Si (silicon), Pt–Se complex (Pt_Si–Se_Si), charge +1, spin 1/2, about C1 symmetry, nucleus: Pt with 3 Si at 2.32 to 2.34 Å and 1 Se at 2.52 Å, part of the defect and with the most spin
functional: r²SCAN on HSE06 geometries
remark: transition-metal guests' couplings missed their lab check; sensitive to the k-mesh; much of the isotropic part may be the PAW potential's error; rough, as it's sensitive to the k-mesh; the orbital term is left out, and may be large; in a test radical the isotropic part was over 25% off the all-electron value
average of the three principal values of the ¹⁹⁵Pt hyperfine tensor: -396 MHz

layered h-ZnO (constrained flat) with 4.17 cat.% Li and charge-compensating oxygen vacancies (2.08% of O sites), stress-free, one quasi-random Zn46Li2O47 cell
functional: HSE06 on r²SCAN+rVV10 geometries
remark: this method missed its lab check
calculated energy band gap (counting any defect levels): 2.52 eV

pristine Co(0001), ordered monolayer of the phosphonic acid C18H39O3P (R-PO(OH)2 → RPO3* + H2, R = octadecyl), 3.81 molecules per nm², 1 per cell
functional: rev-vdW-DF2
remark: not checked against measurements
ΔE_rxn per molecule (vs uncoated surface + gas, negative if favourable): -2.32 eV
areal reaction energy ΔE/A (uncoated surface and gas as reference, ΔE < 0 favorable): -8.8 eV/nm²
work function Φ of the uncoated substrate: 5.23 eV

lithium and silicon co-doped zinc blende AlN, 8.33 at.% Li and 16.7 at.% Si on the cation sublattice, stress-free, one quasi-random Al36Si8Li4N48 cell
functional: r²SCAN+rVV10
remark: the same calculation in HSE06 missed its lab check
calculated energy band gap (counting any defect levels): 1.31 eV

amorphous Si3N4 surface bearing 4.3 fluorine atoms and 4.3 NH groups per square nanometer, etch step (*N)2(*NH)SiF + HF(g) → (*N)(*NH)SiF2 + *NH (HF breaking the Si-N back bond (to *N)), at the Si that starts bonded to F at 1.59, N at 1.69, N at 1.80 and N at 1.84 Å, whose 1.80 Å bond breaks, 1.16 nm² cell
functional: HSE06-D3(BJ)//r²SCAN+rVV10
remark: a ligand bridges two atoms, which the equation doesn't show; its edge-sharing tetrahedra may be unusually reactive; one patch of a glass that a learned potential made; one site of one small amorphous model; the surface is metastable, as it has a lower form
calculated band gap of the thin slab with adsorbed products, including surface states: 5.12 eV

GaN (gallium(III) nitride), Be–Mn complex (Be_Ga–Mn_Ga), charge +1, spin 1, about Cs symmetry, nucleus: Ga with 4 N at 1.92 to 2.02 Å, 3.16 Å from the atom with the most spin, mean of 2 alike
functional: PBEsol on HSE06 geometries
remark: the isotropic part lacks core polarization
⁶⁹Ga isotropic hyperfine coupling: 34.2 MHz
b(⁶⁹Ga) (axial hf term, A∥ = a + 2b): 2.75 MHz

non-crystalline In–Ga–Zn oxide with [In]:[Ga]:[Zn] = 1:4:1, O atom (bonded to 1 In and 2 Ga at 1.84 to 2.23 Å), defect-free, quenched sample 4
functional: LAK on r²SCAN geometries
remark: such values missed their lab check; a learned potential made the glass
C_Q(¹⁷O): 4.80 MHz

aqueous cleavage of the Si-O bond of SiF-O at a corner of the cube Si8O12, whose other corners bear H (a cluster model of SiO2) by HF2⁻, 3 further explicit waters, etchant at 1 mol/L, associative path
functional: r²SCAN-D4/SMD//B3LYP-D4
remark: this method missed its lab check
Gibbs free energy of activation ΔG‡ at 25 °C for the greatest climb from the reactants or any previously reached minimum: 42.3 kJ mol⁻¹
log10 of the Eyring rate constant per bond (s⁻¹) at 25 °C and 1 M etchant: 5.4

α-quartz SiO2(0001) with a geminal silanol density of 9.7 nm⁻², band of the antisymmetric C-H stretch of CH3 bonded to Si (6 modes per cell) at the reacting site after the step O-H* + SiMe3(NMe2) → O-SiMe3* + HNMe2, 1.4 nm² cell
functional: rev-vdW-DF2
remark: not checked against measurements; the product may have lower forms
per-cell infrared absorption intensity for light polarized normal to the surface: 13 km/mol

non-crystalline In–Ga–Zn oxide with [In]:[Ga]:[Zn] = 1:1:2, Zn atom (neighbours O at 1.96 and 2.01 Å; H at 1.63 Å; nearest metal Zn at 2.64 Å; 1.63 Å from the defect) at an O vacancy with one H 2.1 Å away (charge 0; as H on metal; the missing O was bonded to 1 In, 1 Ga and 2 Zn; the metals nearest to the vacant site are Zn at 1.6 Å, Zn at 1.9 Å, In at 2.2 Å, Ga at 3.0 Å and Ga at 3.5 Å)
functional: HSE06 on r²SCAN geometries
remark: not checked against measurements; a learned potential made the glass; it may ionize in a larger cell; the isotropic part lacks core polarization; this form is never the stable one in HSE06
isotropic HFCC of ⁶⁷Zn: 182 MHz
smallest-magnitude principal value of the ⁶⁷Zn hyperfine tensor: 169 MHz
intermediate-magnitude principal value of the ⁶⁷Zn hyperfine tensor: 169 MHz
zinc-67 principal hyperfine parameter A of largest magnitude: 206 MHz

Al2O3 on InGaZn4O7 (both amorphous), added O atom (bonded to 3 In at 2.06 to 2.17 Å; 2.5 Å into the amorphous InGaZn4O7 from the interface) at interstitial O (charge 0; 2.5 Å into the amorphous InGaZn4O7 from the interface) in a stack
functional: HSE06
remark: one small model of the interface; includes a wider rearrangement of the stack; atoms move off their sites
O IAO charge (ground state): -0.89 e

AlN (aluminum nitride), B–H complex (B_Al–H_i), net spin 1 μB at charge 0 and 0 μB at charge -1, in a metastable form at charge 0
functional: r2SCAN
remark: one charge is never the lowest (negative U); such values missed their lab check
spectral width of the emission at T = 0 K (e⁻ capture, initial q = 0): 0.58 eV
emission FWHM at 0 K for hole capture in charge state -1: 0.50 eV

zircon-type hafnium orthosilicate, Hf-site Sb (Sb_Hf), net spin 0 μB at charge +1 and 1 μB at charge 0
functional: HSE06 + one-dimensional multiphonon theory
remark: one charge is never the lowest (negative U); from an extrapolated curve; other routes probably dominate; such values missed their lab check badly, and real capture can be far faster
σ_n(T = 300 K) for direct multiphonon capture of an electron at a defect of charge +1: 1.4e-23 cm²
σ_n(T = 150 K) for direct multiphonon capture of an electron at a defect of charge +1: 3.8e-24 cm²
σ_n(T = 450 K) for direct multiphonon capture of an electron at a defect of charge +1: 1.3e-22 cm²
electron capture coefficient C_n at room temperature by direct multiphonon capture, initial charge state +1: 6.6e-17 cm³/s
activation energy of the electron capture cross-section near 300 K, charge state +1: 0.11 eV

single silver adatom at the B-type step edge, with its triangular microfacet, on titanium (0001)
functional: transition-state theory on r²SCAN+rVV10 with PBEsol's prefactor
remark: this method missed its lab check on barriers
rate constant k(25 °C) per path for descent of the step by hopping: 17 s⁻¹
rate constant k(100 °C) per path for descent of the step by hopping: 2300 s⁻¹
rate constant k(250 °C) per path for descent of the step by hopping: 640000 s⁻¹
rate constant k(400 °C) per path for descent of the step by hopping: 1.4e+07 s⁻¹

diamond:Sn (Fd-3m host, 1.56% Sn occupancy of the C sites, 2.8×10²¹ dopants per cm³), periodic array of neutral dopants, at the undoped r2SCAN lattice, no spin-orbit coupling
functional: HSE06 on r²SCAN geometries
remark: not checked against measurements
conduction band edge shift ΔE_c on doping (lowest split level): -0.112 eV
unfolded spectral weight of the lowest component of the split conduction band minimum: 45 %
doping-induced shift of the second-lowest level of the split conduction band edge: 0.028 eV
spectral weight of the second-lowest level of the split conduction band edge: 47 %

aqueous SiF3-N(CH3)SiH3 + HF reaction (Si–N cleavage, SiCN cluster model), 3 further explicit waters, etchant at 1 mol/L, associative path
functional: PBE0-D3(BJ)/SMD//B3LYP-D4
remark: this method missed its lab check
ΔG(separated reactants → TS4) at 25 °C (H transfer with Si–N bond breaking): -1.0 kJ mol⁻¹
Gibbs free energy of the product complex relative to the separated reactants at 25 °C: -71.4 kJ mol⁻¹